Simulation summary

BEEF-vdW gives Rb<sub>2</sub>CdZnSb<sub>2</sub> (space group P-6m2, hexagonal) a lowest optical phonon at the zone centre (negative if imaginary) of 28.63 cm⁻¹.